At the ωB97M-V//ωB97X-D3(BJ) level, the SiH₃⁺ + Al(SiH₃) + 2e⁻ fragmentation channel of gas-phase Al(SiH₃)₂ under electron impact (remark: not checked against measurements) shows a thermochemical threshold energy at 0 K of 9.52 eV.
According to CCSD(T)//ωB97X-D3(BJ), the gas-phase ion-pair formation e⁻ + WCl(OH) → W(OH)⁺ + Cl⁻ + e⁻ (remark: not checked against measurements; a ground state's spin is unsure) has a thermochemical threshold energy at 0 K of 8.67 eV.
At the B2GP-PLYP-D3(BJ)//ωB97X-D3(BJ) level, dissociative electron ionisation of an isolated Fe(PF₃)₃ molecule into Fe(PF₃)₂⁺, neutral PF₃ and 2 outgoing electrons (remark: not checked against measurements; spin-contaminated) shows a thermochemical threshold energy at 0 K of 7.85 eV.
According to ωB97M-V//ωB97X-D3(BJ), the gas-phase DEA reaction SnH₃(NH₂) + e⁻ → SnH₂(NH₂)⁻ + H (remark: not checked against measurements) has a thermochemical threshold energy at 0 K of 1.31 eV.
At the ωB97M-V//ωB97X-D3(BJ) level, the gas-phase ion-pair formation e⁻ + Ru(allyl)(CO)2 → Ru(CO)2⁺ + allyl⁻ + e⁻ (remark: not checked against measurements) shows a thermochemical threshold energy at 0 K of 9.95 eV.
At the ωB97M-V//ωB97X-D3(BJ) level, the gas-phase dissociative ionization e⁻ + BCl3 → BCl2⁺ + Cl + 2 e⁻ (remark: not checked against measurements) shows a thermochemical threshold energy at 0 K of 12.37 eV.
According to PBE0-D3(BJ)//ωB97X-D3(BJ), the gas-phase ion-pair formation e⁻ + BClBr → BCl⁺ + Br⁻ + e⁻ (remark: not checked against measurements) has a thermochemical threshold energy at 0 K of 9.46 eV.
At the ωB97M-V//ωB97X-D3(BJ) level, the gas-phase dissociative electron attachment e⁻ + MoF5(NH2) → MoF4(NH2) + F⁻ (remark: not checked against measurements) shows a thermochemical threshold energy at 0 K of -0.30 eV.